formula; symmetry; theory; result; experiment
monoclinic ordered K0.5Li0.5MnSi2O6; C2; r²SCAN+U; "mass density 3.21 g/cm3; formation energy ΔE_cp relative to the most competing phases 12 meV per atom"; K0.5Li0.5MnSi2O6 (norrishite, C2/m): density 3.26 g/cm³ (printed as specific gravity)
trigonal Li2 Mn1 Te2; P-3m1; r²SCAN+rVV10; "mass density 4.64 g/cm3; cohesive energy E_c 3.20 eV per atom"; -
trigonal N1 S1 Zr1; P-3m1; r²SCAN+rVV10; "mass density 4.82 g/cm3; formation energy ΔE_cp relative to the most competing phases 206 meV per atom; cohesive energy E_c 6.16 eV per atom; DOS at the Fermi level 0.03 per eV per atom"; -
tetragonal Ni2 Si2 Y1; I4/mmm; r2SCAN; "mass density 5.89 g/cm3; cohesive energy E_c 5.43 eV per atom; DOS at the Fermi level 0.58 per eV per atom"; -
triclinic Mn3 O12 Sr3 W2; P1; r²SCAN+U; "mass density 6.53 g/cm3; formation energy ΔE_cp relative to the most competing phases 37 meV per atom"; -
cubic Cs2 Cu1 F6; Fm-3m; PBE; "mass density 3.85 g/cm3; cohesive energy E_c 3.32 eV per atom; DOS at the Fermi level 1.10 per eV per atom"; -
trigonal S2 Sc1 Tm1; P-3m1; PBE; "mass density 5.97 g/cm3; DOS at the Fermi level 0.62 per eV per atom"; -
orthorhombic Lu1 Pb2; Immm; r2SCAN; "mass density 11.61 g/cm3; cohesive energy E_c 3.53 eV per atom; DOS at the Fermi level 0.744 per eV per atom"; -
tetragonal Ir1 O4 V1; P-421m; r2SCAN; "mass density 8.35 g/cm3; cohesive energy E_c 5.64 eV per atom; DOS at the Fermi level 0.136 per eV per atom"; -
MoReN; P-6m2; r2SCAN; "mass density 14.07 g/cm3; cohesive energy E_c 6.26 eV per atom; DOS at the Fermi level 0.30 per eV per atom"; -
triclinic Ag2 B1 K1 S3; P-1; r²SCAN+rVV10; "mass density 3.93 g/cm3; cohesive energy E_c 3.81 eV per atom"; -
tetragonal Cd1 Ge1 Te4 Tl2; I-42m; r2SCAN; "mass density 6.97 g/cm3; formation energy ΔE_cp relative to the most competing phases -6 meV per atom"; -
cubic Al1 Co1 Ni1 Zr1; F-43m; PBE; "mass density 6.88 g/cm3; formation energy ΔE_cp relative to the most competing phases 28 meV per atom; cohesive energy E_c 5.39 eV per atom; DOS at the Fermi level 0.70 per eV per atom"; -
VO(OH); P21/c; r²SCAN+rVV10; "mass density 4.31 g/cm3; formation energy ΔE_cp relative to the most competing phases -21 meV per atom; cohesive energy E_c 5.36 eV per atom; DOS at the Fermi level 0.24 per eV per atom"; VO(OH) (montroseite, Pnma): density 4 g/cm³
cubic Ba2 H6 Mn1 Re1; Fm-3m; r2SCAN; "mass density 6.48 g/cm3; formation energy ΔE_cp relative to the most competing phases 256 meV per atom; cohesive energy E_c 3.09 eV per atom"; -
tetragonal Co7 O8; I-4m2; r²SCAN+U; "mass density 4.85 g/cm3; formation energy ΔE_cp relative to the most competing phases 171 meV per atom"; -
ZrOs2Si2; I4/mmm; r2SCAN; "mass density 11.13 g/cm3; cohesive energy E_c 6.88 eV per atom; DOS at the Fermi level 0.36 per eV per atom"; -
monoclinic Ba2 F3 O3 V1; Cm; r2SCAN; "mass density 5.31 g/cm3; formation energy ΔE_cp relative to the most competing phases 30 meV per atom; cohesive energy E_c 5.70 eV per atom"; -
CuScS2; P3m1; r2SCAN; "mass density 3.96 g/cm3; formation energy ΔE_cp relative to the most competing phases -30 meV per atom; cohesive energy E_c 4.95 eV per atom"; -
trigonal Li2 Ni1 S2; P-3m1; r²SCAN+rVV10; "mass density 3.15 g/cm3; formation energy ΔE_cp relative to the most competing phases 111 meV per atom; cohesive energy E_c 3.85 eV per atom"; -
orthorhombic Ac1 O3 Tl1; Pnma; r2SCAN; "mass density 9.98 g/cm3; formation energy ΔE_cp relative to the most competing phases -1 meV per atom; cohesive energy E_c 5.05 eV per atom"; -
tetragonal Mn1 Ni2 Pt1; P4/mmm; r2SCAN; "mass density 12.15 g/cm3; formation energy ΔE_cp relative to the most competing phases 22 meV per atom; cohesive energy E_c 4.91 eV per atom; DOS at the Fermi level 0.47 per eV per atom"; -
cubic Cu1 F6 K1 Ni1; F-43m; r2SCAN; "mass density 3.98 g/cm3; formation energy ΔE_cp relative to the most competing phases 2 meV per atom; cohesive energy E_c 3.87 eV per atom"; -
trigonal VO (vanadium(II) oxide); P3m1; r²SCAN+U; "mass density 5.42 g/cm3; formation energy ΔE_cp relative to the most competing phases 101 meV per atom"; VO (rock-salt, Fm-3m): density 5.758 g/cm³ (287 K)